Computed values

rev-vdW-DF2 gives the decomposition of surface-bound Al(CH$_3$)$_2$Br to surface-bound Al(CH$_3$)$_2$ and bromine adatom on Mo(321) (remark: this method missed its lab check; the barrier may be too low, as DFT didn't follow the whole path) an activation barrier from the adsorbed reactant of 0.15 eV and an energy of the transition state relative to the gas-phase reactant of -2.74 eV.

r²SCAN+rVV10//rev-vdW-DF2 predicts that the decomposition of surface-bound BHF$_2$ to surface-bound BF$_2$ and hydrogen adatom on Ru(0001) (remark: the same calculation in rev-vdW-DF2 missed its lab check) has an activation barrier from the adsorbed reactant of 0.03 eV and an energy of the transition state relative to the gas-phase reactant of -1.26 eV.

RPBE//rev-vdW-DF2 gives cyclo[CH$_2$CH$_2$CH$_2$CH$_2$CH$_2$CH](ads) → cyclo[CH$_2$CH$_2$CH$_2$CH$_2$CHCH](ads) + H(ads) on the Si-terminated (111) surface of C54-TiSi$_2$ an activation barrier from the adsorbed reactant of 1.57 eV.

RPBE//rev-vdW-DF2 predicts that the reaction RhCp(CO)* → Rh(CO)* + (Cp)* on Rh(211) (remark: the saddle has no imaginary mode on a rigid slab) has an activation barrier from the adsorbed reactant of 0.49 eV.

RPBE//rev-vdW-DF2 predicts that Ir(CH$_2$CHCHCH$_2$)* → Ir* + CH$_2$CHCHCH$_2$* on the Ir(211) surface (remark: the barrier may be too low, as DFT didn't follow the whole path; the saddle is mainly another motion than the bond's breaking) has an activation barrier from the adsorbed reactant of 1.03 eV.

rev-vdW-DF2 predicts that the reaction TiCp2* → Ti(Cp)* + (Cp)* on Al-terminated Al3Ti(110) (remark: this method missed its lab check; a bond is so stretched that an adsorbate may be little more than its pieces) has an activation barrier from the adsorbed reactant of 0.12 eV.

rev-vdW-DF2 predicts that the transfer of one hydrogen atom from adsorbed Mo(NH)(CO)$_3$ to the Mo/N-terminated β-Mo$_2$N(001) surface to leave adsorbed MoN(CO)$_3$ (remark: this method missed its lab check) has an activation barrier from the adsorbed reactant of 1.42 eV.

r²SCAN+rVV10//rev-vdW-DF2 predicts that the reaction Ti(NH2)CpCl3* → TiCpCl3* + NH2* on N/Ti-terminated TiN(100) (remark: the same calculation in rev-vdW-DF2 missed its lab check) has an activation barrier from the adsorbed reactant of 1.40 eV.

optB88-vdW//rev-vdW-DF2 predicts that the surface dissociation step HCN* + * → CH* + N* on Co/Si-terminated CoSi$_2$(110) (remark: the same calculation in rev-vdW-DF2 missed its lab check) has an activation barrier from the adsorbed reactant of 0.92 eV and an energy of the transition state relative to the gas-phase reactant of -0.47 eV.

rev-vdW-DF2 predicts that the reaction cyclo[C(CH2CH3)CH2CH2CHCH]* → EtCpH* + H* on Ni/Si-terminated NiSi(010) (axes b < a < c) (EtCpH: 1-ethylcyclopentadiene) (remark: this method missed its lab check) has an activation barrier from the adsorbed reactant of 0.43 eV.

RPBE//rev-vdW-DF2 predicts that *CH$_3$CHCH → *CH$_2$CHCH + *H on TaSi$_2$(10-12) (Si-terminated) has an activation barrier from the adsorbed reactant of 1.64 eV.

RPBE//rev-vdW-DF2 predicts that the reaction Ta(NH)Br2* → TaNBr2* + H* on N-terminated ε-TaN(10-11) has an activation barrier from the adsorbed reactant of 1.04 eV.

r²SCAN+rVV10//rev-vdW-DF2 gives the reaction CH3CCH* → CH3CC* + H* on Si-terminated Mo3Si(110) (remark: the same calculation in rev-vdW-DF2 missed its lab check) an activation barrier from the adsorbed reactant of 1.10 eV and an energy of the transition state relative to the gas-phase reactant of -1.20 eV.

RPBE//rev-vdW-DF2 predicts that SiH$_3$SiH$_2$SiH$_2$* → SiH$_2$SiH$_2$* + SiH$_3$* on Si-terminated NiSi$_2$(111) has an activation barrier from the adsorbed reactant of 1.03 eV.

rev-vdW-DF2 gives the reaction Sc(cyclo[CCHCHCHCH])(Me-amd)(Cp)* → Sc(Me-amd)(Cp)* + cyclo[CCHCHCHCH]* on Al/Sc-terminated Al3Sc(111) (Me-amd: N,N'-dimethylacetamidinate) (remark: this method missed its lab check) an activation barrier from the adsorbed reactant of 0.51 eV.

r²SCAN+rVV10//rev-vdW-DF2 predicts that splitting of chemisorbed CH$_3$C(CH$_2$)(CH$_3$)N into adsorbed CH$_3$C(CH$_2$)CH$_3$ and a nitrogen adatom on Si-terminated MoSi$_2$(112) with the tetragonal structure (remark: the same calculation in rev-vdW-DF2 missed its lab check; the surface itself rearranges) has an activation barrier from the adsorbed reactant of 0.87 eV.